Computed values

Q: What does HSE12 give for Al2Ga2AsSb3 (Pmm2, orthorhombic)?
A: The calculated band gap is 1.13 eV.

Q: What does HSE06 give for YTi2Rh3 (P4/mmm, tetragonal) (at the lattice parameters of YHf2Rh3)?
A: The density of states within about 0.2 eV of the Fermi level is 0.483 states/eV per atom.

Task: estimate the PET-OMAD-S (machine-learned potential) result for Zr3NbN4 (Pm-3m).
Answer: longitudinal speed of sound in a polycrystal 7.448 km/s, transverse speed of sound in a polycrystal 4.078 km/s and elastic Debye temperature 600.6 K

Task: estimate the optB88-vdW result for KRbAuBr3I (Pm, monoclinic).
Answer: formation energy -1.31 eV per atom